DFT results

[HSEsol] Hf3Zr3C4N2 in P-3m1, neutral Zr vacancy (next to 3 C and 3 N), 36-atom cell: density of states within about 0.4 eV of the Fermi level = 0.107 states/eV per atom
[DFT (PBEsol)] Cs2PtHgBr6 in #139, (100) surface plane, 11.7 Å thick film: surface energy = 0.15 J/m²
[r2SCAN meta-GGA] cubic perovskite SrFeO3 in #221, zirconium-on-strontium substitution, 12.5% Zr-doped: lattice constant a = 3.836 Å, change in volume per atom = 0.738 %
[MACE-MPA-0 (machine-learned potential)] ScPbIO6 in #149: energy of formation = -1.65 eV per atom
[r2SCAN meta-GGA] SrPtAuAl5 in Imm2, (100) surface, 6.2 Å film: calculated band gap = 0.00 eV
[r2SCAN meta-GGA] GaAl4B3N8 in Cm, neutral Al vacancy (site 3 of 4), 48-atom cell, from the pure elements: defect formation energy = 8.60 eV
[DFT (PBEsol)] Ti4Pd4Au3 in #139, (001) surface plane, 15.7 Å thick film: density of states within about 0.2 eV of the Fermi level = 1.010 states/eV per atom
[r2SCAN meta-GGA] Ni2B in #62, (001) surface plane, 9.3 Å thick film: mean distance to the nearest neighbour = 2.025 Å, distance between the film's outermost nuclei = 8.091 Å, shortest distance between two atoms = 1.988 Å
[HISS] ZrS2I2, Te substituting for S (site 2 of 2) in a sheet, 1 in 12: calculated widest gap near the Fermi level = 2.428 eV, calculated gap between filled and empty levels = 2.428 eV
[rVV10] WMoSSe3 in P21/m: hole mass (harmonic mean over directions) = 0.931 m_e, shear modulus (Hill average) = 32.78 GPa, Young's modulus (Hill average) = 81.13 GPa, Poisson's ratio (Hill average) = 0.237
[r²SCAN+D3(BJ)-ATM] BeZn3S2Se2 in #160: hole mass (harmonic mean over directions) = 0.409 m_e
[r2SCAN meta-GGA] Mg2Pt9Ni in #123, neutral platinum on the magnesium site, 48-atom supercell: mean outward shift of the defect site's first shell of neighbours = 0.006 Å, largest shift of a host atom = 0.029 Å
[PBEsol+DMFT] CrRh2Sb in #139: largest lasting moment of a d shell in the paramagnet = 3.775 μB, largest instantaneous moment of a d shell = 3.956 μB
[MACE-MPA-0 (machine-learned potential)] YZr4N4 in #87, carbon-on-nitrogen substitution, 1/16 substitution: substitution energy = 1.69 eV
[vdW-DF2] Ti3Te2 in I4/mmm, sheet, 1 layer: cleavage energy = 0.31 J/m²
[r2SCAN meta-GGA] Ti2CuSn in #123, neutral tin on the titanium site, 32-atom supercell: mean outward shift of the defect site's first shell of neighbours = 0.045 Å, largest shift of a host atom = 0.100 Å